Computed values

Task: estimate the harmonic transition-state theory on RPBE//rev-vdW-DF2 result for (CH3)3CNH2* dissociation to CH3C(CH2)(CH3)NH2* + H* on PF3/Ru(0001) with 2.9 PF3 species/nm² (1.02 nm² cell) (remark: any barrier to entering the layer is left out; may be too fast, as any rise to the separated fragments isn't counted).
Answer: log10 γ (reaction probability per gas-phase collision with the surface, no blocking by the layer, 300 °C) -11.5